crystal  symmetry  theory  result
tetragonal FeRhCu  P4/nmm  r2SCAN  plasma frequency 5.45 eV; rms Fermi velocity 5.33 ×10⁵ m/s; resistivity times mean free path 10.9 ×10⁻¹⁶ Ω m²; lowest plasma frequency 5.00 eV; highest plasma frequency 5.66 eV; resistivity times mean free path along best axis 9.39 ×10⁻¹⁶ Ω m²
rhombohedral Ba2PtCuZn6  R-3m  r2SCAN  plasma frequency 2.88 eV; rms Fermi velocity 3.58 ×10⁵ m/s; resistivity times mean free path 23.4 ×10⁻¹⁶ Ω m²; lowest plasma frequency 2.77 eV; highest plasma frequency 2.94 eV; resistivity times mean free path along best axis 22.9 ×10⁻¹⁶ Ω m²
orthorhombic Ti6Fe5  Immm  r2SCAN  plasma frequency 4.25 eV; rms Fermi velocity 4.93 ×10⁵ m/s; resistivity times mean free path 13.8 ×10⁻¹⁶ Ω m²; lowest plasma frequency 3.99 eV; highest plasma frequency 4.64 eV; resistivity times mean free path along best axis 11.0 ×10⁻¹⁶ Ω m²
PtAgAu  C2/m  r2SCAN  plasma frequency 5.66 eV; rms Fermi velocity 7.45 ×10⁵ m/s; resistivity times mean free path 12.4 ×10⁻¹⁶ Ω m²; lowest plasma frequency 5.10 eV; highest plasma frequency 6.34 eV; resistivity times mean free path along best axis 11.0 ×10⁻¹⁶ Ω m²
cubic V6PtSn  Pm-3  r2SCAN  plasma frequency 1.64 eV; rms Fermi velocity 1.25 ×10⁵ m/s; resistivity times mean free path 25.7 ×10⁻¹⁶ Ω m²
tetragonal Ni5GeB2  I4/mcm  r2SCAN  plasma frequency 3.65 eV; rms Fermi velocity 3.18 ×10⁵ m/s; resistivity times mean free path 12.8 ×10⁻¹⁶ Ω m²; lowest plasma frequency 3.10 eV; highest plasma frequency 3.89 eV; resistivity times mean free path along best axis 11.2 ×10⁻¹⁶ Ω m²
LaPdAlSi2  I-4m2  r2SCAN  plasma frequency 2.56 eV; rms Fermi velocity 4.29 ×10⁵ m/s; resistivity times mean free path 35.2 ×10⁻¹⁶ Ω m²; lowest plasma frequency 2.34 eV; highest plasma frequency 2.66 eV; resistivity times mean free path along best axis 33.6 ×10⁻¹⁶ Ω m²
BaCuBiSb  P4/nmm  r2SCAN+rVV10  plasma frequency 4.84 eV; rms Fermi velocity 7.13 ×10⁵ m/s; resistivity times mean free path 17.7 ×10⁻¹⁶ Ω m²; lowest plasma frequency 1.16 eV; highest plasma frequency 5.86 eV; resistivity times mean free path along best axis 12.3 ×10⁻¹⁶ Ω m²